| Compound | Symmetry | Method | Result |
|---|---|---|---|
| trigonal Cs2CuRhF6 | No. 164 | r2SCAN meta-GGA | net moment 0.00 μB per atom |
| GaN co-doped with 10^18 cm⁻³ Mg and 10^16.75 cm⁻³ Ge and grown at 700 °C with an anion share of 1 | - | r²SCAN | Fermi level at 300 K 0.178 eV; acceptor level 0.218 eV |
| BH2 | I41 | r²SCAN+rVV10 | net moment 0.00 μB per atom |
| tetragonal ZrPt5GaAl | No. 107 | r2SCAN meta-GGA | net moment 0.00 μB per atom |
| orthorhombic CaAgSF | No. 73 | r2SCAN meta-GGA | density 4.78 g/cm³; cohesive energy 4.42 eV/atom |
| orthorhombic CsNiRu2As3 | No. 71 | HSE06 hybrid DFT | computed band gap 0.00 eV |
| monoclinic KAg3S2 | No. 12 | r2SCAN meta-GGA | density 5.30 g/cm³; energy above competing phases 21 meV/atom; cohesive energy 3.05 eV/atom |
| monoclinic Mg5Ni2Si4 | No. 12 | r2SCAN meta-GGA | net moment 0.00 μB per atom |